compound, system, functional, remark, "log10 of the permeability in mol/(m s Pa) (that cell's, dilute gas, 200 °C)", "log10 of the permeability in mol/(m s Pa) (that cell's, dilute gas, 400 °C)"
"a-SiN:H ([H] = 20 at.%, cell composition Si44N62H26)", "one NH3 molecule, single-cell bottleneck in a ring containing 6 silicon and 6 nitrogen atoms, center-to-nearest-atom distance 2.03 Å in the pristine glass, closest approach 1.49 Å between H and N", transition-state theory on r2SCAN+rVV10, "not checked against measurements; the glass is a bond-switching model; for the intact gas, which may also react with the glass; a lower path may be missing; uncertain by an order of magnitude or more; a real film may be far more permeable", -36.3, -30.4
non-crystalline SiOCN with 11 atom % H (represented by Si40O40N18C10H14), "one NH3 molecule, site: one cell's bottleneck, ring: 10 Si, 4 C, 6 O, center to nearest atom of undisturbed glass: 1.13 Å, shortest contact: H–H 1.95 Å", transition-state theory on r2SCAN+rVV10, not checked against measurements; the glass is a bond-switching model; uncertain by an order of magnitude or more; a real film may be far more permeable, -21.6, -19.7